Calculated properties

When ordered Hf₀.₂₅Zr₀.₂₅Ti₀.₅N in Cmmm is calculated with DFT (PBE) (remark: doubtful: it includes the strain energy of another functional's geometry), the E_f is -1.70 eV atom⁻¹.